Calculated properties

Q: What does r2SCAN+rVV10//rev-vdW-DF2 give for Al adatom layer on the (10$\bar{1}$1) face of ruthenium (0.93 nm² cell) (remark: not checked against measurements)?
A: The mean energy of formation per adsorbate from Al(s) at 1.1 per nm² is -1.55 eV, the mean energy of formation per adsorbate from Al(s) at 4.3 per nm² is -1.58 eV, the mean energy of formation per adsorbate from Al(s) at 7.6 per nm² is -1.57 eV, the mean energy of formation per adsorbate from Al(s) at 9.7 per nm² is -1.45 eV, the mean energy of formation per adsorbate from Al(s) at 11.9 per nm² is -1.39 eV and the mean energy of formation per adsorbate from Al(s) at 15.1 per nm² is -1.31 eV.